DFT results

Task: estimate the r2SCAN result for the (100) surface plane of Cd2ZnS3 (Imm2, No. 44) (top layer Cd2ZnS3, then Cd2ZnS3).
Answer: scalar surface stress ½ Tr f (positive if tensile) 0.2 N/m

Q: What does r²SCAN with HSE06 band edges give for Hf on Ba's site in BaHf2O5 (C2/m) (site 4i at 0.15 0 0.5) (remark: further charges may be stable)?
A: The no-phonon line energy for hole trapping by the defect in charge state +1 is 4.27 eV, the structural relaxation energy after a defect of charge +1 captures a hole is 2.17 eV, the mean energy of the phonons coupled to hole capture by a centre of charge +1 is 35 meV, the classical barrier ΔEb for non-radiative hole capture in the +1 charge state is 0.50 eV, the vertical emission energy for radiative hole capture by the +1 state is 2.09 eV and the 300 K emission peak width (FWHM) for capture of a VBM hole by the +1 charge state is 0.85 eV.